1. adsorbed Mn monomer on Ru(0001) stretched biaxially by 3%: r²SCAN+rVV10 (remark: the program warned about an electronic state) nearest-neighbor Ru distance at the lowest-energy site 2.53 Å, vertical distance above the outermost atom of the clean surface, at the minimum-energy site 1.88 Å, Bader charge in the ground-state adsorption site 0.56 e, abs(ms) of the adatom from Hirshfeld partitioning, lowest-energy adsorption site 4.39 Bohr magnetons